Calculated properties

compound	space group	case	method	result
In4GaPSb4	Cm	-	r2SCAN	unit cell dimension a 14.88 Å; unit cell dimension b 4.483 Å; lattice parameter c 10.98 Å; crystallographic density D<sub>x</sub> 5.463 g/cc; avg. NN distance r<sub>NN</sub> 2.660 Å; interaxial angle β in the conventional cell 119.7 deg
BRh<sub>2</sub>Zn	P2<sub>1</sub>/m	-	r2SCAN	unit cell dimension a 2.903 Å; unit cell dimension b 5.673 Å; lattice parameter c 5.922 Å; crystallographic density D<sub>x</sub> 9.905 g/cc; avg. NN distance r<sub>NN</sub> 2.234 Å; average distance d<sub>avg</sub> from Rh to the 3 nearest atoms 2.167 Å
Y2ZrN3	I4/mmm	-	r2SCAN	unit cell dimension a 3.384 Å; lattice parameter c 14.30 Å
ordered Sr<sub>0.7</sub>Ca<sub>0.3</sub>	P-1, #2	-	r2SCAN	unit cell dimension a 5.866 Å; unit cell dimension b 8.442 Å; lattice parameter c 11.17 Å; crystallographic density D<sub>x</sub> 2.328 g/cc; avg. NN distance r<sub>NN</sub> 4.150 Å; minimum atomic pair distance r<sub>min</sub> 4.111 Å
Be2SnGeAs4	I-4	Si substituting for Ge, 1 in 4	r2SCAN	unit cell dimension a 5.506 Å; lattice parameter c 11.03 Å; average bond length at the dopant site (4 nearest neighbors) 2.388 Å; relative variation of the volume per atom -0.552 %
Pd<sub>6</sub>CuSn<sub>2</sub>	P4<sub>2</sub>/mnm, #136	Ni<sub>Pd</sub> defect (13-fold site), site fraction 1/24	r2SCAN	unit cell dimension a 8.167 Å; lattice parameter c 4.177 Å; average bond length at the dopant site (13 nearest neighbors) 2.792 Å; relative variation of the volume per atom -0.743 %
PuZn<sub>2</sub>	Fd-3m, #227	W<sub>Pu</sub> defect, site fraction 1/8	PBEsol	unit cell dimension a 7.439 Å; average bond length at the dopant site (16 nearest neighbors) 3.061 Å; relative variation of the volume per atom -3.795 %
HP2-SiS<sub>2</sub>	-	C<sub>S</sub> defect (site 3 of 6), site fraction 1/24	HSE06	unit cell dimension a 7.451 Å; unit cell dimension b 7.529 Å; lattice parameter c 15.21 Å; average bond length at the dopant site (2 nearest neighbors) 1.837 Å; relative variation of the volume per atom -0.281 %